| compound | case | method | remark | result |
|---|---|---|---|---|
| gas-phase reaction [Y(SiH3)3]2 → 2 Y(SiH3)3 | - | a collision-limit estimate on r²SCAN-D4//PBE0-D3(BJ) | not checked against measurements | log10 of an upper bound on the high-pressure rate constant in s⁻¹ at 200 °C -17.8; log10 of an upper bound on the high-pressure rate constant in s⁻¹ at 300 °C -10.8; log10 of an upper bound on the high-pressure rate constant in s⁻¹ at 400 °C -6.0 |
| the gas-phase reaction HfF(OMe)3 → Hf(OMe)3 + F | - | a collision-limit estimate on r²SCAN-D4//PBE0-D3(BJ) | not checked against measurements | log10 of an upper bound on the high-pressure rate constant in s⁻¹ at 200 °C -54.5; log10 of an upper bound on the high-pressure rate constant in s⁻¹ at 300 °C -41.8; log10 of an upper bound on the high-pressure rate constant in s⁻¹ at 400 °C -32.9 |
| gas-phase reaction Fe(Me-amd)3 → Fe(Me-amd)2 + Me-amd | Me-amd: N,N'-dimethylacetamidinato | a collision-limit estimate on PBE0-D3(BJ) | not checked against measurements; a ground state's spin is unsure | log10 of an upper bound on the high-pressure rate constant in s⁻¹ at 200 °C 0.1 |
| the gas-phase reaction Ru(CO)5 → Ru(CO)4 + CO | - | a collision-limit estimate on r²SCAN-D4//PBE0-D3(BJ) | not checked against measurements | log10 of an upper bound on the high-pressure rate constant in s⁻¹ at 200 °C 2.5; log10 of an upper bound on the high-pressure rate constant in s⁻¹ at 300 °C 5.3; log10 of an upper bound on the high-pressure rate constant in s⁻¹ at 400 °C 7.2 |
| the gas-phase reaction [Al(SiH3)3]2 → 2 Al(SiH3)3 | - | a collision-limit estimate on PBE0-D3(BJ) | not checked against measurements | log10 of an upper bound on the high-pressure rate constant in s⁻¹ at 200 °C 4.5; log10 of an upper bound on the high-pressure rate constant in s⁻¹ at 300 °C 7.1; log10 of an upper bound on the high-pressure rate constant in s⁻¹ at 400 °C 9.0 |
| the gas-phase reaction Al(GeH3)Cl2 → AlCl2 + GeH3 | - | a collision-limit estimate on ωB97M(2)//PBE0-D3(BJ) | not checked against measurements | log10 of an upper bound on the high-pressure rate constant in s⁻¹ at 200 °C -14.2; log10 of an upper bound on the high-pressure rate constant in s⁻¹ at 300 °C -8.6; log10 of an upper bound on the high-pressure rate constant in s⁻¹ at 400 °C -4.7 |
| gas-phase reaction Mn(SiH3)(CO)5 → Mn(CO)5 + SiH3 | - | a collision-limit estimate on CCSD(T)//PBE0-D3(BJ) | not checked against measurements; a large T1 diagnostic | log10 of an upper bound on the high-pressure rate constant in s⁻¹ at 200 °C -11.2; log10 of an upper bound on the high-pressure rate constant in s⁻¹ at 300 °C -6.0; log10 of an upper bound on the high-pressure rate constant in s⁻¹ at 400 °C -2.4 |